Calculated properties

| Crystal | Symmetry | Case | Functional | Remark | Result |
|---|---|---|---|---|---|
| polar orthorhombic (Pca21) HfO2 with Er on 18.8% of the cation sites and compensating vacancies on 4.69% of the O sites | - | stress-free, one quasi-random Hf26Er6O61 cell | HSE06 on r²SCAN+rVV10 geometries | not checked against measurements; the polar phase is strongly distorted; 4f levels left out | theoretical band gap (counting any defect levels) 5.56 eV |
| Ce-alloyed polar Pca2₁ HfO2 with Ce on 6.25% of cation sites | - | (111) film with εxx = εyy = -3% in the film plane, one Hf30Ce2O64 SQS supercell, all polar units switched together via the tetragonal phase | PBEsol | not checked against measurements | switching barrier 41.2 meV per formula unit; energy of the reversed state relative to the start, with the dopants left in place 11.3 meV per formula unit; spontaneous polarization (half the charge switched along c) 56.8 μC/cm² |
| InGaZnO4 in a low-density amorphous state at 5.53 g/cm³ | - | O atom (bonded to 2 In, 1 Ga and 1 Zn at 1.90 to 2.25 Å), undefected host, quenched structure no. 7 | LAK on r²SCAN geometries | such values missed their lab check; a learned potential made the glass | quadrupole coupling C_Q of ¹⁷O -2.56 MHz |
| monoclinic (P21/c) ZrO2 with Al on 12.5% of the cation sites and compensating vacancies on 3.12% of the O sites, with the dopants filling adjacent cation planes in turn, normal to the polar phase's a axis | - | stress-free, Zr28Al4O62 cell | r2SCAN | not checked against measurements | shortest edge of the pseudocubic cell 5.142 Å; middle edge of the pseudocubic cell 5.158 Å; longest edge of the pseudocubic cell 5.285 Å |
| TiAl3 | I4/mmm | dissolved Co, rich limits set by the pure elements or spontaneous vacancies, ignoring other compounds | PBEsol on r²SCAN geometries | the same calculation in r2SCAN missed its lab check; this route is in doubt | equilibrium activation energy of diffusion by Al vacancies, from its most stable site (Ti-rich) 2.95 eV; equilibrium activation energy of diffusion by Al vacancies, from its most stable site (Al-rich) 4.64 eV |
| gaseous ZrCpBr⁻ | - | quartet, anion of: bromo(cyclopentadienyl)zirconium | ωB97X-D3(BJ) | a ground state's spin is unsure | Hirshfeld charge on the Zr atom -0.03 e; Hirshfeld charge on the cyclopentadienyl ligand -0.56 e; Hirshfeld charge on the Br atom -0.42 e; Hirshfeld spin population on the Zr atom 2.34; Hirshfeld spin population on the cyclopentadienyl ligand 0.61; Hirshfeld spin population on the Br atom 0.06 |
| an O vacancy with added N near the interface of amorphous Al2O3 on amorphous InGaZnO4 | - | 0.2 Å into the amorphous InGaZnO4 from interface 1 | HSE06 | one site in one model; one charge is only metastable; the glass itself may hold the carrier; includes a wider rearrangement of the stack; this method missed its lab check | transition level above valence band of amorphous InGaZnO4 (+2/+1) 2.65 eV |
| adsorbed O3 on Ir(111) with preadsorbed O at 5.8 atoms/nm² | - | in-plane cell area 1.03 nm² | rev-vdW-DF2 | an adsorbed state may be short-lived; it may split as it lands | shortest bond from adsorbate O to surface Ir 1.98 Å; longest O-O bond length within the adsorbate 1.44 Å |
| N on O's site in amorphous In-Zn oxide (In:Zn = 2:1) | - | at an O site originally bonded to In at 2.04 Å, In at 2.05 Å, In at 2.11 Å | HSE06 (relaxed in HSE06) | a learned potential made the glass; not checked against measurements, and a related check on crystals missed; one site in one model; includes a lasting rearrangement of the glass | effective correlation energy U 0.21 eV |
| gas-phase reaction Al(EtCp)(CH3)2 → AlH(CH3)2 + cyclo[C(CHCH3)CHCHCHCH] | - | - | rev-vdW-DF2//PBE0-D3(BJ) | the same calculation in ωB97M-V missed its lab check on main-group barriers; the saddle lies below the separated products; a bond opens before this saddle, over an unknown barrier | activation enthalpy at 298 K (one step) 134.6 kJ/mol |
| isolated Ca⁰–Cs⁰ atom pair | - | spin-polarized (unrestricted), lowest state found | scalar-relativistic r²SCAN | - | net number of unpaired spins (0.7 Å apart) 1; net number of unpaired spins (0.8 Å apart) 1; net number of unpaired spins (0.9 Å apart) 1; net number of unpaired spins (1 Å apart) 3; net number of unpaired spins (1.1 Å apart) 5; net number of unpaired spins (1.2 Å apart) 3 |
| β-Si3N4 | P6_3/m, No. 176 | pair made of a silicon-on-nitrogen antisite and a vacant nitrogen site, charge +1, spin 1/2, on the N site with 3 Si at a mean 1.73 Å and the N site with 3 Si at a mean 1.74 Å, about C1 symmetry, nucleus: N with 3 Si at 1.74 to 1.79 Å, 4.32 Å from the atom with the most spin | HSE06 | - | net p spin on the atom (in its PAW sphere) 0.025 electrons |